Computed values

gaseous CCl3Br, name: bromotrichloromethane by ωB97M-V//ωB97X-D3(BJ) => C 2p contribution to the orbital occupied by the extra electron at the optimized anion geometry 36 %, Cl 3p contribution to the orbital occupied by the extra electron at the optimized anion geometry 26 %, Br 4p contribution to the orbital occupied by the extra electron at the optimized anion geometry 18 %, C 2s contribution to the orbital occupied by the extra electron at the optimized anion geometry 13 %, weight of the relaxed anion's excess-electron orbital outside the span of the occupied free-atom shells 6 %, RMS radius of the excess-electron orbital in the relaxed anion 2.0 angstrom
CNb (space group Fm-3m), migration of the hydrogen interstitial, without tunneling correction, p(H2) = 1 bar, dilute limit assumed, compound formation ignored by r²SCAN+rVV10 + harmonic transition-state theory on rescaled r²SCAN geometries and vibrations (remark: not checked against measurements; the defect's cell may have distorted, which slightly raises its energy; the barrier differs much at the rougher settings that chose the path) => base-10 logarithm of the permeability in atoms per meter per second at 100 °C -13.0, base-10 logarithm of the permeability in atoms per meter per second at 400 °C 1.5, base-10 logarithm of the permeability in atoms per meter per second at 800 °C 8.3
atomic H adsorbed on Mo(110) precovered with 11.4 H per nm², 1.75 nm² cell by RPBE//rev-vdW-DF2 (remark: the same calculation in rev-vdW-DF2 missed its lab check on clean surfaces; the clean surface's cell may differ in width) => adsorption energy relative to that on the clean surface (positive = destabilized) 0.00 eV
polar orthorhombic (Pca21) HfO2 with Er on 12.5% of the cation sites and compensating vacancies on 3.12% of the O sites, σ = 0, Hf28Er4O62 SQS (one configuration), homogeneous P reversal through Pbcm, O anions traversing the metal planes by r²SCAN+rVV10 (remark: this method missed its lab check; real films switch at far lower fields) => theoretical intrinsic coercivity from the steepest slope of the polarization-reversal path, forward 23.1 MV/cm, intrinsic coercive field for backward switching, from the steepest slope of the energy path 29.9 MV/cm
methylated a-SiO2 slab modeling SiOCH, bearing 2.8 Si-CH3 groups and 1.4 OH groups per nm², reaction O-H* + MoCl5 → O-MoCl4* + HCl at a full inhibitor layer of acetic acid (bound by AcOH + OH* → C2H3O2* + H2O; 0.7 per nm²), cell footprint 1.45 nm², gas pressure set to 10 Pa by transition-state theory on optB88-vdW//r²SCAN+rVV10 (remark: not checked against measurements; one patch of a glass that a learned potential made; the slab may have a lower form; with estimated vibrations) => log10 of the site-normalized net reaction rate in s⁻¹ at 250 °C, with competing channels neglected -14.9, log10 of the site-normalized net reaction rate in s⁻¹ at 400 °C, with competing channels neglected -11.8, log10 of the site-normalized net reaction rate in s⁻¹ at 550 °C, with competing channels neglected -9.8
NHN(ad) → N2(ad) + H(ad) on β-Mo2N(001) (Mo/N-terminated) by rev-vdW-DF2 (remark: not checked against measurements) => ΔE of reaction with adsorbates at infinite separation -0.25 eV
interstitial O in a-InGaZnO4 at a reduced density of 5.53 g/cm³, peroxide dumbbell when relaxed at charge 0, O–Ga 1.99 Å and O–Zn 2.10/2.43 Å at one end, O–Zn 1.98/2.01 Å at the other, ε_F at CBM, vs. ½O2 by HISS (remark: a learned potential made the glass; not checked against measurements, and a related check on crystals missed; one site in one model) => E_form, charge state 0 0.24 eV, E_form, charge state -2 -2.66 eV
single Ru impurity in OSG (SiCOH) with a CH3/Si ratio of 1, q = 0, average of the lowest-energy sites of the cells by PBEsol on r²SCAN geometries (remark: not checked against measurements; the glass is a bond-switching model) => formation energy with μ_Ru = E(bulk Ru) 4.32 eV, E_sol vs. isolated Ru atom -3.45 eV
gas-phase dissociative ionization e⁻ + Hf(OMe)4(NHMe2) → Hf(OMe)4 + HNMe2⁺ + 2 e⁻ by B2GP-PLYP-D3(BJ)//ωB97X-D3(BJ) (remark: not checked against measurements) => thermochemical onset at 0 K 8.99 eV
AlN, silicon interstitial defect, direction-averaged, q = +4, n_def = 1e20 cm⁻³, carrier-phonon scattering not included by r²SCAN + T-matrix and Boltzmann transport (remark: this method missed its lab check on dopants that give free carriers; the defect's scattering is probably a little low; rough, as an atom is too loosely held to be harmonic) => 200 K lattice thermal conductivity 147 W m-1 K-1, 400 K lattice thermal conductivity 87.8 W m-1 K-1, 600 K lattice thermal conductivity 66.3 W m-1 K-1
Ru(0001) with one hcp-bound O atom per four top-layer Ru atoms (2×2 periodicity), C atom (bonded to H and 2 C, and to O of the surface) of intact adsorbed benzaldehyde, adsorbed at an areal density of 0.99/nm² by RPBE ΔSCF on r²SCAN+rVV10 geometries (remark: not checked against measurements; a bond of the surface opens) => core-level C 1s binding-energy shift (relative to C bonded to H and 2 C in gaseous benzaldehyde, 1.39 and 1.39 Å from its heavy neighbours, after adding the adsorbate-free surface's work function) 0.15 eV
amorphous HfO2 with 6.7 OH per nm², N atom (bonded to 3 C; one of 2 alike) of intact adsorbed 1,3-dimethylimidazol-2-ylidene, coverage 0.84 per nm² by HSE06 ΔSCF on r²SCAN+rVV10 geometries (remark: its lab check passed, but had no case like this; one small patch, and a learned potential made the glass) => N 1s XPS peak position on a binding-energy scale zeroed at the adsorbate-free surface's vacuum level and calibrated with one measured line 405.75 eV
acid hydrolysis of the Hf–O bond in the HfO2 cluster model Hf(OH)3-OHf(OH)3 by aqueous H3O⁺, hydrolytic pathway, 1 M etchant, 3 added explicit waters by ωB97M-V/SMD//B3LYP-D4 (remark: this method missed its lab check; the change with temperature is unreliable; the metal has fewer neighbors than in many solids, so may react far more easily than its film; the metal may hold too few waters; ωB97M-V's barriers on metals are below measured ones; forms with a further bridge, which can be much lower, were left out) => Δ‡G at 80 °C (greatest increase from the reactants or any preceding local minimum) 71.6 kJ mol⁻¹, log10 k (Eyring, per bond, k in s⁻¹, 80 °C, 1 M etchant) 2.3, Δ‡G at 160 °C (greatest increase from the reactants or any preceding local minimum) 74.6 kJ mol⁻¹, log10 k (Eyring, per bond, k in s⁻¹, 160 °C, 1 M etchant) 4.0
monoclinic ZrO2(001) with a bridging hydroxyl coverage of 7.5 OH/nm², reaction O-H* + O-HfCl3* → (O)2HfCl2* + HCl (later ligand exchange; following O-H* + HfCl4 → O-HfCl3* + HCl; the grafted Hf is bonded to two O and one OH of the surface), 1.07 nm² surface cell by transition-state theory on r²SCAN+rVV10 (remark: this method missed its lab check on barriers; a lower path may exist; the products lie above the transition state; the saddle may be that of another motion) => lg(k/s⁻¹) at 100 °C -12.4, lg(k/s⁻¹) at 200 °C -6.9, lg(k/s⁻¹) at 300 °C -3.3, lg(k/s⁻¹) at 400 °C -0.8
gas-phase reaction V(NMe2)4 → VH(NMe2)3 + MeN=CH2 by r²SCAN-D4//PBE0-D3(BJ) (remark: not checked against measurements) => reaction enthalpy ΔH_r at T = 298 K 201.1 kJ mol⁻¹
single gas-phase pair of neutral Ca and Ti atoms, lowest electronic state found, interaction energy divided by the bare nuclear Coulomb repulsion by scalar-relativistic r²SCAN (remark: not checked against measurements; r2SCAN's free Ti atom has a configuration that isn't the lowest in CCSD(T)) => Coulomb screening factor for atoms 0.8 Å apart 0.0238, Coulomb screening factor for atoms 0.9 Å apart 0.0169, Coulomb screening factor for atoms 1 Å apart 0.0125, Coulomb screening factor for atoms 1.1 Å apart 0.00904, Coulomb screening factor for atoms 1.2 Å apart 0.00655, Coulomb screening factor for atoms 1.3 Å apart 0.00470
third transition state in the aqueous cleavage of the Hf-O bond of Hf(OH)3-OTi(OH)3 (a cluster model of doped or mixed HfO2) by H3PO4, 3 further explicit waters, etchant at 1 mol/L, a path on which the metal first binds the new group; at this point: Hf-O breaks by ωB97M-V/SMD//B3LYP-D4 => WBI of the Hf–O bond to the leaving group 0.05, IAO charge on the central Hf atom 1.85 e, leaving O atom charge (IAO) -0.77 e
the gas-phase ion-pair formation e⁻ + SnFI → SnF⁺ + I⁻ + e⁻ by PBE0-D3(BJ)//ωB97X-D3(BJ) (remark: not checked against measurements) => thermochemical onset at 0 K 7.16 eV
bixbyite In2O3, rhodium on the indium site, charge-state-specific ground-state geometry by DD-r²SCAN (remark: not checked against measurements) => lowest principal elastic dipole moment at charge 0 (positive sign: defect expands the lattice) -7.7 eV, intermediate principal elastic dipole component, charge 0 (sign convention: positive = expansive) -7.1 eV, elastic dipole tensor, max. principal value (q = 0, > 0 for expansion) -7.1 eV
NbSi2 (space group P6_222), freestanding 0.22-nm-thick (0001)-oriented thin film, conduction along [10-10] at 300 K, thickness of 1 atomic plane by r2SCAN (remark: not checked against measurements; magnetic here, unlike the bulk, perhaps spuriously; another spin state competes) => ballistic conductance per unit width G/W 4.65 G₀/nm, ballistic conductance per unit cross-sectional area 1.64 ×10¹⁵ S/m², (G_bal/A)/(G_bal/A)_bulk 4.76, bulk-normalized conductivity (CRTA, same τ as bulk) 7.58, majority-spin ballistic conductance fraction G_maj/(G_maj + G_min) 37 %
Ni–OH bond cleavage in gas-phase Ni(OH) by ωB97M-V//ωB97X-D3(BJ) (remark: not checked against measurements; the double hybrid and the other functionals disagree) => BDE at 0 K 3.44 eV
the reaction CH2C(CH)OH* → CH2C(CH)O* + H* on Pt(111) by harmonic transition-state theory on RPBE//rev-vdW-DF2 => base-10 logarithm of the forward reaction rate constant in s⁻¹ at 200 °C 5.4, base-10 logarithm of the forward reaction rate constant in s⁻¹ at 300 °C 6.7, base-10 logarithm of the forward reaction rate constant in s⁻¹ at 400 °C 7.7, log10 k_b (s⁻¹ per site, unit coverages) at 300 °C 5.8
gas-phase reaction Pt(CO)3(PEt3) → Pt(CO)3 + PEt3 by a collision-limit estimate on r²SCAN-D4//PBE0-D3(BJ) (remark: not checked against measurements) => log10 of an upper bound on the high-pressure rate constant in s⁻¹ at 200 °C 4.6, log10 of an upper bound on the high-pressure rate constant in s⁻¹ at 300 °C 7.2, log10 of an upper bound on the high-pressure rate constant in s⁻¹ at 400 °C 9.0
gaseous SnCl2(OH2), name: aquadichlorotin by ωB97M-V//ωB97X-D3(BJ) => tin 5p content of the orbital containing the added electron in the fragmented negative ion 88 %, chlorine 3p content of the orbital containing the added electron in the fragmented negative ion 9 %, r_rms of the excess-electron orbital (fragmented anion) 2.0 angstrom
NiAl(110) with 4.3 F per nm² on its terrace, etch step *AlF2 + *F → AlF3(g) (the Al is an adatom, and takes F from the terrace), 0.92 nm² cell by RPBE//r²SCAN+rVV10 (remark: not checked against measurements; the saddle may be that of another motion) => activation energy -0.11 eV, barrier for the reverse step, starting from the adsorbed products 0.66 eV, largest cumulative energy rise from any state to a later one on the reaction and desorption pathway 0.89 eV
W(110) (clean surface), reaction HfCp(NMe2)3 → C11H22HfN3* + H* (by C-H scission; HfCp(NMe2)3 = (cyclopentadienyl)tris(dimethylamido)hafnium) at a full inhibitor layer of methanesulfonic acid (bound by MeSO3H → CH3SO3* + ½ H2; 6.1 per nm²), cell footprint 1.48 nm², gas pressure set to 10 Pa by transition-state theory on r²SCAN+rVV10 (remark: not checked against measurements; a product has no bond to the surface, and might desorb; an inhibitor lifts off the surface, over an unknown barrier; an unconfirmed saddle; assumes that the H is carried off; includes a rearrangement of the surface; the inhibitors move aside, over an unknown barrier; with estimated vibrations) => log10 of the site-normalized net reaction rate in s⁻¹ at 150 °C, with competing channels neglected -14.1, log10 of the site-normalized net reaction rate in s⁻¹ at 250 °C, with competing channels neglected -12.8, log10 of the site-normalized net reaction rate in s⁻¹ at 350 °C, with competing channels neglected -11.8
wurtzite-structure Al0.67Sc0.33N with 16.7% of its cation sites occupied by Ga, (0001) film, -1% biaxial strain, one Al24Sc16Ga8N48 SQS by PBEsol (remark: not checked against measurements) => clamped static relative permittivity perpendicular to the c axis 10.18, static dielectric tensor component ε_33 at fixed strain 13.08
dissociation of adsorbed C2H2 into CHC* and H* on Al-terminated θ-CuAl2(001) by RPBE//rev-vdW-DF2 (remark: not checked against measurements; the surface itself rearranges) => ΔE of reaction with adsorbates at infinite separation 0.89 eV
diamond (C), antimony substitutional, charge state q = 0, spin S = 1/2, defect density 1×10²⁰ cm⁻³ by r²SCAN + T-matrix and Boltzmann transport (remark: this method missed its lab check; leaves out scattering by the defect's spin or reorientation; rough, as its electronic state depends on the k-points; the force constants are rough; sensitive to a small gap between the defect's levels) => phonon thermal conductivity at 300 K with the defect's mass mismatch but unchanged force constants 524 W m-1 K-1, κ_L (300 K, defect IFC perturbation only) 649 W m-1 K-1
a-SiC:H with 42 at.% H (modeled as Si40C44H60), reaction Si-C + H2O → Si-OH + H-C of one molecule with one Si-C bond, at one 1.91 Å bond picked for a low product, with the attacked Si bonded to 1 H and 3 C, and the leaving C to 1 H and 3 Si at angles of 101°, 103° and 131° to the bond by r²SCAN+rVV10 (remark: this method missed its lab check on reaction energies; the glass is a bond-switching model) => energy change on reaction, starting from the free gas and the gas-free glass (negative when favoured) -1.70 eV
gaseous HfCl4(PMe3), name: tetrachloro(trimethylphosphine)hafnium by ωB97M-V without VV10//ωB97X-D3(BJ) (remark: not checked against measurements) => orientationally averaged static electronic polarizability 23.7 Å3
amorphous TiO2 with 4.1 OH/nm², reaction C5H7O2* + H2 → Hacac + H* at a full inhibitor layer of acetylacetone (enol) (bound by Hacac + OH* → C5H7O2* + H2O; 2.0 per nm²), 1.46 nm² supercell by ωB97M-V//r²SCAN+rVV10 (remark: r2SCAN+rVV10 missed its lab check on layers' densities and losses; one patch of a glass that a learned potential made) => ΔE‡ (from the adsorbed state) 1.84 eV, TS energy relative to separated reactants 1.68 eV, reaction energy from the separated reactants to the adsorbed products 1.53 eV, energy of the separated products relative to the separated reactants 2.17 eV, product desorption energy 0.63 eV